DFT results

Zn3SeTe2 (space group P3m1, no. 156) by DFT (PBEsol) → volume 26.1 A^3/atom